At the r2SCAN+rVV10 level, tetrakis(tert-butoxo)hafnium adsorbed on a full inhibitor layer of (dimethylamino)trimethylsilane (bound by SiMe3(NMe2) + H* → SiC3H9* + C2H7N; 2.5 per nm²) on amorphous HfO2 with 6.7 OH/nm² (surface cell area 1.19 nm²) (remark: not checked against measurements; crowded by its periodic images; one patch of a glass that a learned potential made) shows a molecular adsorption energy (negative if bound) of -0.98 eV.

According to r2SCAN-D4//ωB97X-D3(BJ), the gas-phase DEA pathway of CH2FCN with CH2F⁻ as the ionic fragment and CN as the neutral fragment (parent molecule: fluoroacetonitrile) (remark: not checked against measurements) has a thermochemical threshold energy at 0 K of 4.77 eV.

According to ωB97M-V//r2SCAN+rVV10, RuCp2 adsorbed on 4H-SiC(0001), with one OH on each top Si atom (undissociated, 1.02 molecules/nm²) (remark: not checked against measurements; an idealized termination) has an adsorption energy (negative if bound) of -0.61 eV.

According to r²SCAN, vacant O site near the boundary between non-crystalline HfO2 and non-crystalline InGaZn4O7 (with the Fermi level at the a-InGaZn4O7 VBM and O2 molecules as reference state, 4.3 Å into a-HfO2 from interface 1, 3 hafnium neighbors) (remark: one site in one model; not converged with the cell's size; a lower structure may be missing; not checked against measurements) has a formation energy (charge +2) of -0.18 eV.

According to DD-RSH-CAM, the sodium interstitial (Na_i) in wurtzite zinc(II) oxide has a distance from the Na atom to its nearest neighbour, O (charge +1) of 2.13 Å.

According to HSE, HfO2:N in the monoclinic P21/c phase, N on 3.12% of the anion sublattice, compensating V_O on 1.56% of sites (relaxed lattice, Hf32O61N2 simulation cell) (remark: not checked against measurements) has a calculated band gap (counting any defect levels) of 5.1 eV.

According to harmonic transition-state theory on rev-vdW-DF2, the fragmentation of adsorbed Ni(CH2CHCH2)(CH2CHCH) into Ni(CH2CHCH2) and CH2CHCH adspecies on Si-terminated NiSi2(111) (remark: this method missed its lab check on barriers) has a log10 of the forward rate constant in s⁻¹ (200 °C) of 10.9, a log10 of the forward rate constant in s⁻¹ (300 °C) of 11.3, a log10 of the forward rate constant in s⁻¹ (400 °C) of 11.6 and a log10 of the backward rate constant in s⁻¹ (300 °C, per site at unit coverages) of 6.7.

According to PW6B95-D3(BJ)//ωB97X-D3(BJ), the gas-phase abstraction Si(CH3)3(N(CH3)2) + H → Si(CH2)(CH3)2(N(CH3)2) + H2 (remark: the same calculation in ωB97M-V missed its lab check on activation energies) has an activation enthalpy at 298 K (from separated reactants, doublet path) of 25.7 kJ/mol.

At the LAK on r2SCAN geometries level, an O atom (bonded to 3 In and 1 Ga; 3.88 Å from the defect) at interstitial H (charge -1; as H on metal; nearest metals In at 1.9 Å, In at 1.9 Å, Ga at 2.5 Å, Ga at 2.6 Å and In at 3.2 Å) in amorphous In-Ga oxide (In:Ga = 2:1) (remark: such values missed their lab check; a learned potential made the glass; usually not the lowest form at this charge; includes a lasting rearrangement of the glass) shows a quadrupole coupling C_Q of ¹⁷O of 2.64 MHz.

At the LDA level, t-HfO2 (space group P42/nmc) co-doped with 6.25% La and 6.25% Al on cation sites plus 3.12% compensating V_O per O site (fully relaxed Hf28La2Al2O62 supercell, one special quasi-random structure) (remark: not checked against measurements; the tetragonal cell is distorted, and is tetragonal only on average) shows a calculated band gap (counting any defect levels) of 4.1 eV.

At the GGA-PBEsol level, polar orthorhombic (Pca21) HfO2 with Ba on 6.25% of the cation sites and Mo on 6.25% of the cation sites (stress-free, one quasi-random Hf28Ba2Mo2O64 cell, single domain, axis 1 the long one and 3 along the polarization as counted from fluorite) (remark: not checked against measurements) shows a piezoelectric constant e33 of -2.06 C/m², a piezoelectric constant e31 of -3.14 C/m², a piezoelectric constant e32 of -1.76 C/m², a piezoelectric constant e15 of -0.31 C/m² and a piezoelectric constant e24 of 0.69 C/m².

At the r²SCAN level, the jump of one host Cu atom into a neighboring Cu vacancy in Cu3Al in Pmmn (2.56 Å jump with fractional vector -0.5, 0, -0.33, from the 4e Cu site to an equivalent one, with the a axis shorter than b) (remark: not checked against measurements) shows an energy barrier of 0.87 eV.

According to ωB97M-V/C-PCM//B3LYP-D4 with no outer waters and a literature proton hydration energy, the reaction [TiO(H3PO4)(H2O)4]²⁺ ⇌ [TiO(H2PO4)(H2O)4]⁺ + H⁺ in aqueous solution (ligand, in any protonation state: phosphate) (remark: the same calculation in ωB97M-V/SMD missed its lab check) has a pKa at 25 °C of -10.6.

According to r2SCAN on HSE06 geometries, germanium replacing silicon complexed with interstitial oxygen (Ge_Si–O_i) in low quartz (silicon dioxide) (charge +2, spin 1, about C1 symmetry, nucleus: Ge with 4 O at 1.69 to 1.91 Å, part of the defect, 3.3 Å from the atom with the most spin) has a quadrupole coupling eQVzz/h of ⁷³Ge of -59.3 MHz and a net spin on the atom (in its Voronoi cell) of 0.000 electrons.

At the HISS level, a regular Si atom (as a self-trapping site) near the interface of monoclinic HfO2(001) on amorphous SiO2 (0.6 Å into the amorphous SiO2 from interface 1, at a site bonded to 4 O, Fermi level at the VBM of monoclinic HfO2) (remark: one site in one model; not checked against measurements) shows a formation energy from the neutral site as built (charge 0) of 0.00 eV.

At the PBE0-D3(BJ)//ωB97X-D3(BJ) level, gaseous CoF (name: cobalt monofluoride) (remark: not checked against measurements) shows an anion vertical detachment energy of 1.59 eV.

According to transition-state theory on HSE06-D3(BJ)//r2SCAN+rVV10, the reaction O-H* + Mo(NtBu)2(NMe2)2 → O-Mo(NtBu)(NHtBu)(NMe2)2* (Mo(NtBu)2(NMe2)2 = bis(tert-butylimido)bis(dimethylamido)molybdenum) on Cu2O(100) slab with 5.6 bridge-bonded OH per nm² (native Cu oxide model) (1.43 nm² surface unit cell, gas-phase pressure of 10 Pa) (remark: r2SCAN+rVV10 missed its lab check on sticking probabilities; a higher saddle may lie on the way; an unconfirmed saddle; from a constrained structure, not a true saddle; the product can fall back, so it assumes a further step that takes 1 s; with estimated vibrations) has a log10 of the net rate per site in s⁻¹, ignoring competing reactions (150 °C) of -1.2, a log10 of the net rate per site in s⁻¹, ignoring competing reactions (250 °C) of -4.6, a log10 of the net rate per site in s⁻¹, ignoring competing reactions (350 °C) of -6.9 and a log10 of the net rate per site in s⁻¹, ignoring competing reactions (450 °C) of -8.6.

According to rev-vdW-DF2, the reaction Rh(C2H4)2Cp(g) + 5/2 CH3CH(CH3)OH(g) → Rh(s) + 5/2 CH3C(CH3)O(g) + 9/2 C2H4(g) (remark: this method missed its lab check, putting depositions too far uphill) has an electronic reaction energy of 2.03 eV, a reaction free energy with each gas at 1 bar (200 °C) of -1.25 eV, a reaction free energy with each gas at 1 bar (300 °C) of -1.86 eV and a reaction free energy with each gas at 1 bar (400 °C) of -2.46 eV.

According to harmonic transition-state theory on r2SCAN+rVV10//rev-vdW-DF2, the bond scission of adsorbed SiF(CH3)3 that gives Si(CH3)3* and F* on ruthenium (0001) (remark: the same calculation in rev-vdW-DF2 missed its lab check on barriers; a lower path, on which other bonds change too, may exist; only an estimate, as no saddle converged) has a log10 of the forward rate constant in s⁻¹ (200 °C) of 1.4, a log10 of the forward rate constant in s⁻¹ (300 °C) of 3.3, a log10 of the forward rate constant in s⁻¹ (400 °C) of 4.6, a log10 of the backward rate constant in s⁻¹ (300 °C, per site at unit coverages) of 4.9 and a log10 of the reaction probability per collision from the gas (300 °C) of -7.0.

According to LC-ωPBE-D3(BJ)/SMD//B3LYP-D4 with no outer waters, the aqueous equilibrium [Cd(H2O)7]²⁺ + C3H2O4²⁻ ⇌ [Cd(C3H2O4)(H2O)6] + H2O (ligand, in any protonation state: malonate) (remark: the same calculation in ωB97M-V/SMD missed its lab check; the method's mean absolute error on like measurements is 8.8 log units) has a log10 of the binding constant at 25 °C of 8.1.

At the ωB97M-V/SMD//B3LYP-D4 level, the second transition state in the aqueous cleavage of the Si-N bond of Si(OH)3-NHSiH3 (a cluster model of silicon nitride) by OH⁻ (3 further explicit waters, etchant at 1 mol/L, associative path; at this point: H transfer) shows a Si-N Wiberg bond order (bond to the leaving group) of 0.49, an intrinsic atomic orbital charge on the central Si of 1.83 e and an intrinsic atomic orbital charge on the leaving N of -1.05 e.

According to GGA-PBEsol, randomly placed O atoms on N sites in Ta2N in P-3m1 (3.0 per 100 lattice sites, or 9% of the N sites) has a density of 15.8 g/cm³ and a volume change from the perfect crystal with as many sites (uncertain by 0.5 points or more) of 0.0 %.

According to GGA-PBEsol, the band of the bend of NH bonded to two Si (3 modes per cell) at the reacting site before the step N-H* + Hf(OMe)4 → N-Hf(OMe)3* + MeOH on β-Si3N4(0001) with 6.0 NH2 and 6.0 NH per nm² (1.5 nm² cell) (remark: such values missed their lab check in r2SCAN+rVV10) has a harmonic wavenumber (intensity-weighted mean) of 1188 cm-1.

According to RPBE, Mg on Al's site in CuAl2 in I4/mcm (remark: not checked against measurements) has a formation energy relative to that of Mg's most stable site (extreme Cu-rich limit, where a native defect costs no energy) of 0.00 eV, a formation energy relative to that of Mg's most stable site (extreme Al-rich limit, where a native defect costs no energy) of 0.00 eV and a formation energy relative to that of Mg's most stable site (chemical potentials midway between their two extremes) of 0.00 eV.